LAK on r2SCAN geometries run on hexagonal GaN (P63mc) in which Cl substitutes for 1.39% of the N (dopant concentration 6.1×10²⁰ cm⁻³), periodic dopants in the neutral charge state, lattice vectors of the r2SCAN-relaxed undoped host, spin-orbit effects omitted (remark: the same calculation in HSE06 missed its lab check) finished: theoretical ΔEg (undoped host, same electron density, jellium background) = -0.021 eV, blue shift of the absorption edge of the undoped host at the same electron concentration in jellium = 1.472 eV, optical mass m_opt with the donors replaced by host atoms and jellium at the same free-electron count = 0.459 m_0, bare plasma frequency ωp of the dopant-free host with equally many electrons in jellium = 1.91 eV
transition-state theory on RPBE//r2SCAN+rVV10 run on bare (110)-oriented InAs substrate, etch step CHF3(g) → CHF2 (on 1 As) + F (on 1 In) (CHF3 breaking its C-F bond), computational cell spanning 1.57 nm² in the surface plane (remark: not checked against measurements) finished: log10 of the forward rate per vacant site (s⁻¹) from the gas at a reactant partial pressure of 1 Torr and 25 °C = -26.0, log10 of the forward rate per vacant site (s⁻¹) from the gas at a reactant partial pressure of 1 Torr and 250 °C = -14.1, log10 of the forward rate per vacant site (s⁻¹) from the gas at a reactant partial pressure of 1 Torr and 600 °C = -7.5
LAK ΔSCF on r2SCAN geometries run on non-crystalline In-Zn oxide of metal composition In:Zn = 1:2, O atom (neighbours Zn at 1.95 Å (which has 4 O), Zn at 2.03 Å (4 O), Zn at 2.06 Å (4 O), In at 2.18 Å (6 O)), defect-free, melt-quenched sample 6 (remark: not checked against measurements; a learned potential made the glass) finished: XPS chemical shift ΔEb of the O 1s level relative to its mean in the defect-free film = 0.31 eV
r2SCAN on HSE06 geometries run on α-quartz SiO2 (P3221), Ga-As pair (Ga_Si–As_Si), charge -1, spin 1/2, about C1 symmetry, nucleus: O with 1 Si at 1.62 Å and 1 As at 1.88 Å, 1.88 Å from the atom with the most spin (remark: this charge is never the stable one; in a test radical the isotropic part was over 25% off the all-electron value) finished: ¹⁷O A_iso = -109 MHz, ¹⁷O dipolar hyperfine coupling T (A∥ = a_iso + 2T) = -43.9 MHz
rev-vdW-DF2 run on N2H4(ad) → 2 NH2(ad) on Mo(110) (PF3 precoverage: 3.6 nm⁻²), 1.12 nm² of surface per periodic cell (remark: this method missed its lab check on clean surfaces' barriers; any barrier to entering the layer is left out) finished: ETS relative to the gas-phase reactant = -1.97 eV
HISS run on monoclinic HfO2, H-Ta pair (H_i–Ta_Hf), overall spin moment 0 μB when the defect charge is 0, 1 μB when it is -1 (remark: such barriers missed their lab check, and real ones can be far lower) finished: Marcus-theory energy barrier to electron capture, initial charge 0 = 0.00 eV
r2SCAN meta-GGA run on B diffusion along the coincidence interface of Mo(110) with Si-terminated 3C-SiC(111), matched at 6:5 surface cells, rotated by 19.5°, SiC strained by 2.3% and 0.2% (remark: this method missed its lab check; an idealized interface; some host atoms leave their sites in the lowest form) finished: Arrhenius activation energy for diffusion along [-111], including any point-defect formation term = 1.11 eV, Arrhenius activation energy for diffusion along [1-12], including any point-defect formation term = 1.88 eV, activation energy difference relative to bulk diffusion, along the easiest direction = -0.17 eV, minimum Qgb plus segregation energy, relative to lattice diffusion = -2.30 eV
HSE06 hybrid DFT run on Cl on O's site in amorphous InGaZnO4 of low density (5.53 g/cm³), at an O site originally bonded to Zn at 2.07 Å, In at 2.09 Å, In at 2.15 Å, Zn at 2.17 Å (remark: a learned potential made the glass; not checked against measurements; one site in one model; one of its charges may have a lower form; includes a lasting rearrangement of the glass) finished: trap depth Ec − Et (+/-) = -0.46 eV
r2SCAN meta-GGA run on CaF2 (Fm-3m), Be on Ca's site next to a vacancy of Ca, in the lowest form on its migration path (remark: an unsure charge correction; not checked against measurements) finished: defect relaxation volume in charge state -2 at EF = E_VBM = 14.4 Å³, defect relaxation volume in charge state -2 at EF = E_CBM = -7.1 Å³
r2SCAN meta-GGA run on hexagonal La2O3 (P-3m1), H-Ge pair (H_i–Ge_La), charge +2, C1 symmetry, local vibrational mode: the 3rd highest of 3 found about its light atoms, a bend or wag of H across its bond to O finished: proportion of the vibrational mode's kinetic energy localised on the hydrogen of the defect = 0.67, fraction of the mode's kinetic energy on a nearby O atom = 0.20, fraction of the mode's kinetic energy on a nearby Ge atom = 0.04, normalized kinetic energy distribution (KED) weight in the mode for a neighboring O atom 0.97 Å away from the defect's H = 0.02, angle of the mode eigenvector to the crystallographic c axis at the defect's hydrogen atom = 74 degrees
optB88-vdW//rev-vdW-DF2 run on NH3* → NH2* + H* on Ir(111) with 2.5 Me-amd per nm², 1.61 nm² cell, Me-amd: N,N'-dimethylacetamidinate (remark: the same calculation in rev-vdW-DF2 missed its lab check on clean surfaces' barriers; the clean surface's cell may differ in width) finished: transition-state destabilization relative to the clean surface, both energies referenced to the gas (positive = less stable) = 0.21 eV
rev-vdW-DF2 run on bare Ag(111) substrate, ordered monolayer of the phosphonic acid C6H7O3P (R-PO(OH)2 → RPO3H* + ½ H2, R = phenyl), molecules packed at 3.47 per nm², 1 to a cell (remark: this kind of calculation missed its lab check) finished: monolayer thickness (top atom of the uncoated surface to top atom of the molecules, excluding H) = 6.9 Å
TASK run on a Si vacancy near the interface of SiO2 on Si0.75Ge0.25(110) strained to Si, 8.5 Å into the Si0.75Ge0.25 from interface 2, at a site bonded to 1 Ge + 3 Si (remark: one site in one model; shallow levels aren't counted; a nearby site is lower; a lower state of another sort isn't counted) finished: q(EF = E_VBM), Si0.75Ge0.25 = 0.00 e, favored charge state under n-type-limit conditions, EF = EC of Si0.75Ge0.25 = -2 e
ωB97M-V//ωB97X-D3(BJ) run on gaseous Hf(NMe2)3(OSiH3), name: tris(dimethylamido)(siloxo)hafnium (remark: the ion is at best metastable) finished: contribution of hafnium 5d atomic orbitals to the molecular orbital holding the excess electron in the relaxed anion = 47 %, contribution of hafnium 6s atomic orbitals to the molecular orbital holding the excess electron in the relaxed anion = 26 %, contribution of nitrogen 2p atomic orbitals to the molecular orbital holding the excess electron in the relaxed anion = 5 %, proportion of the added electron's orbital lying outside the occupied shells of the free atoms at the optimized anion geometry = 12 %, root-mean-square orbital radius r_rms of the excess electron (relaxed anion) = 2.1 Å
HSE06 hybrid DFT run on MgO, Rh on the Mg site, charge -1, spin 1, about Oh symmetry, nucleus: Mg with 6 O at 1.97 to 2.12 Å, 4.25 Å from the atom with the most spin, mean of 6 alike finished: ²⁵Mg quadrupolar coupling constant CQ = -6.96 MHz, ηQ = 0.00, net unpaired spin inside the atomic Voronoi polyhedron = 0.006 electrons, spin-up minus spin-down s occupation in the atom's PAW sphere = 0.002 electrons, PAW-sphere p spin population of the atom = 0.002 electrons, d-orbital spin population in the atom's PAW sphere = 0.001 electrons
r2SCAN ΔSCF on r2SCAN+rVV10 geometries run on hydroxylated (-111) face of monoclinic-phase ZrO2 bearing 4.5 bridging OH groups per square nanometer, C atom (in C7H12NZr; bonded to H, 2 C and Zr; one of 5 alike) of the adsorbed product of the step O-Zr(C5H5)(NMe2)2* → O-ZrH(C5H5)(NMe2)* + MeN=CH2 (earlier: ZrCp(NMe2)3 binds at O-H and loses NMe2 as HNMe2), adsorbed at an areal density of 0.75/nm² (remark: its lab check passed, but had no case like this; the product may have lower forms) finished: EB(C 1s) (adsorbate-free surface E_vac = 0, calibrated to one experimental line) = 289.25 eV